gaseous MoCl5(NHMe2)⁻, triplet, anion of: pentachloro(dimethylamine)molybdenum / ωB97X-D3(BJ) / largest Cl-Mo-N angle: 173 degrees
gaseous MoCl5(NCO)⁻, doublet, anion of: pentachloro(isocyanato)molybdenum / ωB97X-D3(BJ) / largest Cl-Mo-N angle: 178 degrees